Computed values

Q: What does r2SCAN meta-GGA give for P incorporated on the Mg sublattice (P_Mg) in orthorhombic ordered Mg0.5Zn0.5O (Pmc21) (ordered phase of the alloy)?
A: The nearest-neighbour distance dNN of P (neighbour: O), charge +3 is 1.56 angstrom, the off-center distance of the P dopant, charge state +3 is 0.06 angstrom, the nearest-neighbour distance dNN of P (neighbour: O), charge +1 is 1.64 angstrom and the off-center distance of the P dopant, charge state +1 is 0.09 angstrom.

Task: estimate the HSE06 hybrid DFT result for P incorporated on the O sublattice (P_O) in rhombohedral ZnInGaO4 (R3m) (site 3a, first coordination shell 3 × Ga, average site–Ga distance 1.91 Å) (remark: this charge state isn't settled).
Answer: nearest-neighbour distance dNN of P (neighbour: O), charge +7 1.54 angstrom, off-center distance of the P dopant, charge state +7 2.66 angstrom and off-center distance of the P dopant, charge state +5 2.49 angstrom